DFT results

Calculations on Nd3ScO6 (R-3, no. 148) with r2SCAN meta-GGA yield a me* of 1.30 mₑ.

With r2SCAN+rVV10, we obtain for NiTeSe4 (C2/m, no. 12) a resistivity–mean free path product along the worst axis of 42.2 ×10⁻¹⁶ Ω m² and a transport spin polarization Pt of 44 %.

With r2SCAN+rVV10, we obtain for RuTa3Se8 (Imm2) a shortest Ru–Se bond length of 2.51 Å and a shortest Ta–Se bond length of 2.56 Å.

Calculations on NaMgHgF5 (C2/c) with r2SCAN shifted to the HSE06 gap yield a n∞ of 1.49, a clamped-ion dielectric permittivity ε(∞) of 2.22, a n(589 nm) of 1.51, a double refraction at long wavelengths of 0.062, a Δn at 589 nm of 0.069 and an Abbe's number of 42.

With r2SCAN meta-GGA, we obtain for GdTi6Sn4 (R-3m, no. 166) an average Bader volume of Gd of 18.8 Å^3, an average Bader volume of Ti of 14.1 Å^3 and an average Bader volume of Sn of 30.1 Å^3.

Calculations on Fr3FeCl5 (I4/mcm, no. 140) with r2SCAN+U+rVV10 yield a shortest Fe–Cl bond length of 2.31 Å and a shortest Fr–Cl bond length of 3.46 Å.

Calculations on Cu2Te2O5Br2 (P-4) with r2SCAN meta-GGA yield a density-of-states mass of conduction electrons of 11 mₑ, an electron effective density of states (Nc) at 300 K of 9.1e+20 cm⁻³, a spacing of the two lowest conduction bands in the spin channel of the CBM of 0.00 eV, a hole eff. mass of 3.4 mₑ, a valence-band density-of-states effective mass of 3.2 mₑ and an effective valence band density of states (300 K) of 1.5e+20 cm⁻³.

With r2SCAN meta-GGA, we obtain for Ag3ZnF6 (P2_1/c, no. 14) a volume of 13.6 Å3/atom.

With r2SCAN shifted to the HSE06 gap, we obtain for CsV(PO4)2 (C2/m, no. 12) a n∞ of 2.04, a clamped-ion dielectric permittivity ε(∞) of 4.17, a n(589 nm) of 2.32, a double refraction at long wavelengths of 0.122, a Δn at 589 nm of 0.178 and a direct-transition absorption onset at α = 1 × 10⁴ cm⁻¹ of 2.52 eV.

With r2SCAN meta-GGA, we obtain for TaNb3Se2 (C2/m) a Ta 5d orbital occupancy per atom of 4.0, an occupied Ta 5d band center relative to the Fermi level of -2.22 eV, a Nb 4d orbital occupancy per atom of 4.3, an occupied Nb 4d band center relative to the Fermi level of -2.46 eV, a Se 4p orbital occupancy per atom of 4.3 and an occupied Se 4p band center relative to the Fermi level of -5.04 eV.

With r2SCAN meta-GGA, we obtain for Au6Sn2Ge (C2/m, no. 12) a resistivity–mean free path product along the worst axis of 16.6 ×10⁻¹⁶ Ω m².

Calculations on Ti5Co6In (Cmmm, no. 65) with r2SCAN meta-GGA yield a resistivity–mean free path product along the worst axis of 34.1 ×10⁻¹⁶ Ω m² and a transport spin polarization Pt of 100 %.

Calculations on Ti4WC5 (R-3m, no. 166) with r2SCAN meta-GGA yield a reflectance at a wavelength of 450 nm of 45 %, a reflectance at a wavelength of 550 nm of 43 %, a reflectance at a wavelength of 633 nm of 40 % and a reflectance at a wavelength of 650 nm of 40 %.

With r2SCAN+rVV10, we obtain for C6H16CaN14O10 (P-1) an electric field gradient Vzz at Ca of 1.14 ×10²¹ V/m², an asymmetry parameter of the electric field gradient at Ca of 0.89, an absolute value of the nuclear quadrupole coupling constant of calcium of 1.13 MHz and a Ca NQR frequency ν_NQR (highest line) of 0.221 MHz.

With r2SCAN+U+rVV10 shifted to the HSE06 gap, we obtain for CeFe2Cl8 (C2/m, no. 12) a n∞ of 2.54, a clamped-ion dielectric permittivity ε(∞) of 6.46, a n(589 nm) of 1.91, a double refraction at long wavelengths of 1.488, a Δn at 589 nm of 0.137 and a direct-transition absorption onset at α = 1 × 10⁴ cm⁻¹ of 0.50 eV.

With r2SCAN meta-GGA, we obtain for Mg2ScCr3S8 (R-3m) a magnetic moment of 0.00 Bohr magnetons per atom.